formula	case	theory	remark	intrinsic activation energy of the surface step, from the adsorbed reactant [eV]
acac(ads) → CH3CCHC(CH3)O(ads) + O(ads) on RuAl(110) with mixed Al/Ru termination	acac: acetylacetonate	RPBE//rev-vdW-DF2	-	0.55
the reaction SiH3Cl* → SiH3* + Cl* on Ni/Si-terminated NiSi(111) precovered with 0.6 iPr-dad per nm²	1.54 nm² cell, iPr-dad: 1,4-diisopropyl-1,4-diazabutadiene	optB88-vdW//rev-vdW-DF2	the same calculation in rev-vdW-DF2 missed its lab check on clean surfaces' barriers; an adsorbed state may be short-lived; the saddle is mainly another motion than the bond's breaking; further bonds break past the saddle	0.22
the reaction Ru(CH2CHCH2)2(cod)* → Ru(CH2CHCH2)(CH2CCH2)(cod)* + H* on Ru(0001) precovered with 10.1 H per nm²	1.59 nm² cell, cod: 1,5-cyclooctadiene	RPBE//rev-vdW-DF2	the search may have missed a lower arrangement of the layer; the reactant is unbound in this method, so this means little	0.90
the reaction H2O2* → OOH* + H* on Mo(110) precovered with 12.5 CO per nm²	1.12 nm² cell	rev-vdW-DF2	this method missed its lab check on clean surfaces' barriers; the barrier may be far too high, as the path may not begin at the reactant's lowest pose; only an estimate, as no saddle converged; a reactant or product has no intact minimum	0.62